First-principles data

- Ba2ScBiO6 [R-3, No. 148], +2% (0001) biaxial strain: r²SCAN (remark: doubtful) strain energy 9.412 meV per atom, mean biaxial stress (tension positive) 5.279 GPa
- RbF2 [I4/mmm, No. 139], uniaxial [100] strain of +2%: AM05 mean density of states in a window of roughly ±0.2 eV centred on EF 1.443 states/eV per atom, Fermi velocity averaged over the Fermi surface 1.134 10⁵ m/s, strain energy 0.604 meV per atom, tension-positive uniaxial stress 0.614 GPa
- SbAsTe3 [Cm, No. 8]: rVV10 lowest optical-branch frequency at the BZ center (negative for an imaginary mode) 32.67 cm^-1
- Co5IrNi3 [P31m]: LDA mean density of states in a window of roughly ±0.2 eV centred on EF 1.384 states/eV per atom, spin polarization P close to the Fermi level -30.76 %, largest local spin magnetic moment μ_spin 1.638 Bohr magnetons
- SnCd2Te3 [Pmn21, No. 31]: r²SCAN average volume per atom 38.9 Å3/atom
- CaLa2CrO6 [R-3, No. 148]: PBEsol+DMFT largest local d moment surviving at long times in the paramagnet 1.954 Bohr magnetons, largest equal-time local magnetic moment of any d shell 2.287 Bohr magnetons
- CaBi2O6 [P-31m], -0.5% biaxial strain in the (0001) plane: MACE-MPA-0 (machine-learned potential) strain energy 0.554 meV per atom, mean biaxial stress (tension positive) -1.157 GPa
- Ag3Ga2 [P-3m1, No. 164]: PBEsol unit cell dimension a 4.353 angstrom, c-axis lattice parameter 5.396 angstrom, mass per unit volume 8.682 g/cm^3, mean NN distance 2.622 angstrom
- ordered AlP0.25As0.75 [Pmm2, No. 25], uniaxially strained by -4.5% along [001], zero transverse strain: HSE06 theoretical Eg^dir 1.754 eV
- Ti4CuAg [P4/mmm]: EAM (force field) average volume per atom 16.8 Å3/atom
- La2CaAl [P4mm, No. 99]: vdW-DF-C09 average volume per atom 31.0 Å3/atom
- ScAlN2 [I41/amd], at 12 GPa: r²SCAN average volume per atom 9.5 Å3/atom
- perovskite KZnF3 [Pm-3m], +3% biaxial strain in the (001) plane, other dimensions held: evGW0@PBEsol theoretical bandgap energy 8.05 eV
- MnScAlS2Se2 [P1, No. 1]: evGW0@r2SCAN theoretical bandgap energy 4.13 eV
- Ca2SeTe [R-3m]: HSE06 theoretical bandgap energy 2.36 eV
- Ca3Nb2O8 [R-3m]: evGW0@r2SCAN theoretical Eg^dir 6.108 eV